First-principles data

Within r2SCAN, Mg diffusion by exchange with a vacancy in TiB2 (titanium diboride) [P6/mmm, No. 191] (substitutional on the Ti site, paired with V_Ti) (remark: not checked against measurements; may not be converged with the cell's size) is found to have a solute-vacancy binding energy (positive if they attract) of -0.27 eV.